First-principles data

| compound | functional | remark | Si-for-Ir substitution energy vs. solid silicon and iridium [eV] |
|---|---|---|---|
| Si substituting for one Ir atom at a depth of 4.4 Å in Ir(111) | BEEF-vdW on rescaled rev-vdW-DF2 geometries | the same calculation in rev-vdW-DF2 missed its lab check on pure metals | -0.24 |